Calculated properties

- Ca9Sn3O2 (space group P-3m1): r²SCAN mean Bader charge on calcium atoms 1.32 e, mean Bader charge on tin atoms -2.58 e, mean Bader charge on oxygen atoms -1.57 e
- orthorhombic BaNiAl4 (space group Pmma): r²SCAN shear modulus 43.5 GPa, Young's modulus 104 GPa, Poisson's ratio 0.19, calculated density 4.05 g/cm^3, bulk modulus B 53.6 GPa, universal anisotropy index A^U 0.69
- tetragonal ordered Hf2.5Ti0.5In2 (space group P4/mmm): r²SCAN electronic density of states at the Fermi level N(E_F) 0.77 per eV per atom
- orthorhombic Ba3Pd2Au3 (space group Cmcm): r²SCAN density of states at the Fermi level with spin-orbit coupling 0.31 per eV per atom
- tetragonal Sc2Ru5ZnSi2 (space group P4/mbm): r²SCAN (ρλ)_max (worst transport axis) 26.6 ×10⁻¹⁶ Ω m², spin polarization of the current 9 %
- cubic AuRh2Se4 (space group Fd-3m): r²SCAN optical dielectric constant (real part, 633 nm) 9.2, optical dielectric constant (imaginary part, 633 nm) 13
- orthorhombic PaI2Br (space group Imm2): HSE06 calculated smallest direct gap 1.32 eV
- tetragonal MgCo5Ga4 (space group P4/mmm): r²SCAN plasma frequency ω_p 3.16 eV, rms Fermi velocity ⟨v_F²⟩^(1/2) 4.13 ×10⁵ m/s, ρλ 21.6 ×10⁻¹⁶ Ω m², smallest principal plasma frequency 2.66 eV, Drude plasma energy (maximum over directions) 3.38 eV, product of bulk resistivity and mean free path (ρ_0λ) along the optimal axis 18.9 ×10⁻¹⁶ Ω m²
- tetragonal Hf4Fe3Al16 (space group P4/mmm): r²SCAN V/N 16.0 A^3/atom
- Mn2CrO6 (space group P-31m): r2SCAN+U absolute value of the nuclear quadrupole coupling constant of chromium 8.30 MHz, highest-frequency Cr NQR line 4.15 MHz, principal component of the electric field gradient at the oxygen site -6.93 ×10²¹ V/m², EFG asymmetry (O) 0.30, absolute value of the nuclear quadrupole coupling constant of oxygen 4.29 MHz, highest-frequency O NQR line 1.27 MHz
- orthorhombic Mg3Rh8B6 (space group Fmmm): r²SCAN enthalpy of formation -0.49 eV per atom
- tetragonal SrMg4In8 (space group I4/mmm): r²SCAN V/N 25.2 A^3/atom
- monoclinic Li2Cu2PuSe4 (space group C2/m): r²SCAN V/N 20.8 A^3/atom
- monoclinic Na2MgSn2Se6 (space group C2/m): r2SCAN+rVV10 energy spacing of the two uppermost valence bands 0.06 eV
- monoclinic Mg2CdCl6 (space group C2/m): r2SCAN+rVV10 E_above_hull 7 meV per atom, crystal binding energy relative to isolated atoms 3.38 eV per atom, calculated density 2.99 g/cm^3
- Na4Sc3MoO8 (space group R-3m): r2SCAN+U valence-band hole effective mass within the ab plane 2.3 m_0, m_h* along c 5.0 m_0